r²SCAN run on HgPb5S6 (C2/m, No. 12), (001) in-plane biaxial strain of +1.6%, no out-of-plane cell relaxation (remark: doubtful) finished: m_h* (harmonic average over directions) = 0.509 m_e
TM run on ScSiO (R-3m, No. 166) (remark: doubtful: the gap is so narrow that the bands may be inverted) finished: m_h* (harmonic average over directions) = 0.738 m_e
r²SCAN run on Ti2ZrBa3O9 (Pmm2, No. 25), (010) biaxial strain, ε = +2% (remark: doubtful) finished: m_h* (harmonic average over directions) = 1.409 m_e
r²SCAN run on TiK2Br4I2 (C2/m, No. 12), at 1.5 gigapascals finished: m_h* (harmonic average over directions) = 1.036 m_e, median of the energy distribution of optical transitions = 4.187 eV